First-principles data

cubic GaRhCl6 (P4332, no. 212) was studied in r2SCAN meta-GGA, where its net magnetic moment μ equals 0.00 μ_B/atom.

Within r2SCAN+D4, PtTeS (P3m1) is found to have a net magnetic moment μ of 0.00 μ_B/atom.

orthorhombic TcPd9As (Pmmm, no. 47) was studied in r2SCAN meta-GGA, where its net magnetic moment μ equals 0.00 μ_B/atom.

Within r2SCAN+rVV10, tetragonal silver(I) iodide (P4/nmm, no. 129) is found to have a net magnetic moment μ of 0.00 μ_B/atom.

Within r2SCAN meta-GGA, tetragonal Eu2BrClF2 (P4mm, no. 99) (remark: the magnetic order is undecided) is found to have a net magnetic moment μ of 2.33 μ_B/atom.

ThPa9 (P4/nmm) was studied in r2SCAN meta-GGA, where its net magnetic moment μ equals 0.00 μ_B/atom.

Within optB86b-vdW, rhombohedral Lu2CI2 (R-3m, no. 166) is found to have a net magnetic moment μ of 0.00 μ_B/atom.

KAlPH (P3m1) was studied in r2SCAN+rVV10, where its net magnetic moment μ equals 0.00 μ_B/atom.